- Sn$_2$SSe, two-dimensional structure, +1.2% uniaxial strain along a shortest lattice vector: HSE06@PBE ionization potential 4.52 eV